Calculated properties

formula & system & functional & remark & result \\
\hline
polar o-phase (Pca21) HfO2 (011) film with 8 layers of metal ions and vacuum on both sides & polar axis along c, 1 NH3 adsorbed on each surface per 37 Å² cell & r²SCAN+rVV10 & not checked against measurements; includes the effect of the field from its faces' net charge; the bare film is only metastable; it may have no barrier to the lower form; only metastable & average adsorption energy E_ads per NH3 molecule, referenced to the clean slab (negative if favourable) -1.509 eV \\
free-standing (100) slab of tetragonal (P42/nmc) Hf0.5Zr0.5O2 with 8 cation layers & Miller indices referred to a 3.6 × 3.6 × 5.2 Å cell, alternating Hf and Zr planes, 1 O adsorbed as peroxide per 37 Å² cell on each surface & HSE06 on r²SCAN+rVV10 geometries & not checked against measurements; the bare film is only metastable; it may have no barrier to the lower form; only metastable & adsorption energy per O atom as peroxide, relative to the bare film and O2 (negative if favorable) 0.212 eV; Δ(E_vac − E_VBM) relative to the bare film (bulk VBM, mean of the two faces) -0.21 eV \\
free-standing (001) slab of tetragonal (P42/nmc) ZrO2 with 6 cation layers & indexed in a 3.6 × 3.6 × 5.2 Å basis, double-sided HCl adsorption, 2 per side per 26 Å² cell & one-shot HSE06 on r²SCAN+rVV10 orbitals and geometries & not checked against measurements; the bare film is only metastable & average adsorption energy E_ads per HCl molecule, referenced to the clean slab (negative if favourable) -1.091 eV \\